crystal  symmetry  system  functional  remark  result
calcite-type GaBO3  R-3c  +1% biaxial strain in the (10-10) plane  mBJ  -  electron effective mass m* 0.55 m0
Ga4In4N12ScY3  P3m1, No. 156  -  PET-MAD-S 1.6 (machine-learned potential)  -  enthalpy of formation -0.67 eV atom⁻¹
Ba3O9Sn2Zr  Pmmm, No. 47  using the Ba3ZrTi2O9 cell parameters  PBE  doubtful  mh* (harmonic average over directions) 1.209 m0
CdMgO6Sn2  R3, No. 146  +2% biaxial strain parallel to (0001)  PBEsol  -  perpendicular strain ε⊥ along the (0001) normal -1.734 %